Calculated properties

[DFT-r2SCAN] c-BP, +1.5% biaxial strain in the (110) plane, other dimensions held: electron effective mass = 0.30 m_e [experiment: unstrained BP (zincblende, F-43m): electron mass 0.67 m_e (300 K)]
[DFT-PBEsol] ordered Cd0.5Zn0.5S (P-4m2), +2.4% biaxial strain in the (001) plane: volume = 22 Å³/atom